DFT results

CuAu-ordered AlInAs₂ (-0.8% uniaxial strain along [110]) was studied in PBEsol+D3, where its computed E_gap equals 0.74 eV.